Computed values

| Compound | Case | Method | Remark | Result |
|---|---|---|---|---|
| vapor-phase conversion of AlH(CH₃)₂ and SiH₂I₂ into AlH(CH₃)I and SiH₂ICH₃ by exchange of ligands | - | ωB97X-D3(BJ) | - | r(Al–C) of the reacting bond in the first reactant 1.95 Å; Al–C Mayer bond order in the first reactant (reacting bond) 1.06; Hirshfeld stockholder charge of the first reactant's aluminum atom 0.55 e; separation between the Si and I atoms of the second reactant's reacting bond 2.41 Å; Mayer bond order in reactant 2 of the Si–I bond involved in the reaction 1.18; Hirshfeld (stockholder) charge of silicon in the second reactant 0.24 e |
| gas-phase dissociation ZnH(OSiMe3) → ZnH + OSiMe3 | - | B2GP-PLYP-D3(BJ)//ωB97X-D3(BJ) | not checked against measurements | BDE at 0 K 4.70 eV |
| gas-phase dissociative ionization e⁻ + InH(NEt2) → InH + NEt2⁺ (rearranged) + 2 e⁻ | - | CCSD(T)//ωB97X-D3(BJ) | not checked against measurements | minimum energy thermochemically required for the reaction at 0 K 6.22 eV |
| borophosphosilicate glass (Si₂₈B₆P₄O₇₅, B:P:Si = 3:2:14) | one Xe atom, site of lowest insertion energy in one supercell, nearest atom of the unperturbed glass 2.97 Å from its center, tightest contact Xe–O 3.24 Å, thermal motion neglected | r2SCAN+rVV10 | the glass is a bond-switching model | Bader atomic charge Q(Xe) 0.04 e; maximum atomic displacement of the glass 0.27 Å; deformation energy of the glass 0.05 eV |